First-principles data

DFT-LDA gives MnCuSn (I4mm) (under an applied pressure of 8 GPa) a magnetic moment per atom of 0.93 μB per atom.
r2SCAN+SOC predicts that Ba2Zn2In (C2/c) has a D(E) averaged from about 0.2 eV below to about 0.2 eV above E_F of 0.675 states/eV per atom.
GGA-PBEsol gives GeSn6C (Amm2) a D(E) averaged from about 0.2 eV below to about 0.2 eV above E_F of 0.320 states/eV per atom.
r2SCAN+D3(BJ) predicts that CS14 (R-3m) (under an applied pressure of 1 GPa) has a calculated E_g^dir of 2.667 eV.
r2SCAN meta-GGA gives CrMoSi2C4 (P3m1) (at the lattice parameters of NbMoSi2C4) a magnetic moment per atom of 0.22 μB per atom.
HSE12s predicts that SnPtS4 (Imma) has a calculated band-gap energy of 1.67 eV.
SCAN+rVV10 predicts that C20H28Br2O4 (P21/c) (at 2 GPa) has a calculated band-gap energy of 4.03 eV.
GGA-PBEsol gives La8P4Se2S (C2/m) (-1.6% uniaxial strain along [010]) a cell volume per atom of 27.7 Å^3/atom.
r2SCAN+rVV10 gives CdPb3Zn2O6 (Cmm2) (at the lattice parameters of CdSn3Zn2O6) a calculated E_g^dir of 0.896 eV.
PBE+U gives Eu3Fe2C6 (P63/m) a highest spin moment of any atom of 6.690 Bohr magnetons.
r2SCAN meta-GGA predicts that BaZrTi2O7 (C2) has a calculated E_g^dir of 4.276 eV.
HISS predicts that Zr4V4SiGe3 (Pm) has a calculated band-gap energy of 0.00 eV.